DFT results

With r²SCAN+U, we obtain for Ba2FeZrO6 in Fm-3m an enthalpy of formation of -2.90 eV/atom.